Formula  Space group  Functional  Remark  Heat of formation [eV/atom]  measured
Ge3SSeTe  Cm, monoclinic  RPBE  doubtful: it includes the strain energy of another functional's geometry  -0.1  -
MgAgZnPb intermetallic  F-43m, cubic  LAK  doubtful: it includes the strain energy of another functional's geometry  0.3  -
Al2AsP  F-43m  GGA-PBEsol  -  -0.5  -
δ-MoN  P63mc  PET-OMat-S (machine-learned potential)  -  -0.5  MoN (phase not stated): formation enthalpy -70 kJ/mol, or -0.363 eV/atom
orthorhombic strontium stannate  Pnma, orthorhombic  DFT-LDA  doubtful: it includes the strain energy of another functional's geometry  -2.6  -
LiCaPb intermetallic  P-6m2, hexagonal  PET-OMat-S (machine-learned potential)  -  -0.5  -
PbCd3Te4  R3m  PET-MAD-S 1.6 (machine-learned potential)  -  -0.5  -
ZrSn3Te8  R-3m  GGA-PBEsol  -  -0.3  -
lead hafnium titanium oxide (Pb2HfTiO6)  P4/mmm, tetragonal  TPSS  doubtful: it includes the strain energy of another functional's geometry  -2.5  -
HgNSe3  C2/m  PBE+D3(BJ)  -  0.4  -
lanthanum tantalate (LaTaO4)  P-4m2, tetragonal  r²SCAN  doubtful: it includes the strain energy of another functional's geometry  -3.2  -
hafnium cobalt nickel phosphide (Hf3CoNi2P3)  Amm2, orthorhombic  GGA-PBEsol  doubtful: it includes the strain energy of another functional's geometry  -1.1  -
Ru4GeSi3  R3, rhombohedral  r²SCAN  -  -0.5  -
W3Co2Ni intermetallic  P-3m1, trigonal  GGA-PBE  -  0.1  -
Sn2GeSi7  Imm2  MS2  -  0.1  -
strontium zirconium copper silicide (SrZrCu4Si4)  P4mm, tetragonal  GGA-PBEsol  doubtful: it includes the strain energy of another functional's geometry  -0.4  -
Cu2In2SSe3  C2, monoclinic  DFT-LDA  -  -0.5  -
ZrSiC2  R3m  DFT-LDA  doubtful: it includes the strain energy of another functional's geometry  0.0  -
Cr2Mn2C  P4/mmm  vdW-DF  -  0.1  -
Hf4Sn2CN  P-3m1  WC  -  -1.1  -
NbPtSe2Te2  P2/m  GGA-PBE  -  -0.4  -
SnReS2Se2  P3m1  SevenNet-0 (machine-learned potential)  doubtful: it includes the strain energy of another functional's geometry  -0.2  -
iridium cobalt silicide (IrCoSi2)  P2_1, monoclinic  SCAN  doubtful: it includes the strain energy of another functional's geometry  -0.6  -
Ti5C2N3  C2/m, monoclinic  revPBE  -  -1.5  -
WMoS2Te2  P3m1  r2SCAN+rVV10  -  -0.5  -
indium aluminum phosphide (InAlP2)  P-4m2, tetragonal  GGA-PBEsol  -  -0.4  -
NbNF  Pmn2_1, orthorhombic  SevenNet-0 (machine-learned potential)  -  -1.7  -
Hg8S7Se  P3m1, trigonal  PET-OMAD-S (machine-learned potential)  -  -0.2  -
InAu2PbSn2 intermetallic  R3m, rhombohedral  RPBE  doubtful: it includes the strain energy of another functional's geometry  -0.1  -
B6N5As  P-62m, hexagonal  DFT-LDA  -  -0.9  -
Li2Pd3SC8  R-3m  MACE-MPA-0 (machine-learned potential)  doubtful: it relaxed to a cell whose proportions differ from the given one's by over 8%  1.3  -
In2AlB3N6  P-6, hexagonal  PET-OMAD-S+D3(BJ) (machine-learned potential)  -  -0.5  -